DFT results

Task: estimate the PBEsol at r2SCAN's lattice result for Al on Si's site next to interstitial Li in diamond cubic Si (space group Fd-3m) (charge 0, C3v symmetry).
Answer: bond length r(Li–Al) at the defect centre (64-site cell, one-point Brillouin-zone sampling) 2.450 Å and average Al–Si bond length (4 bonds of the defect Al, 64-site supercell, single k-point) 2.435 Å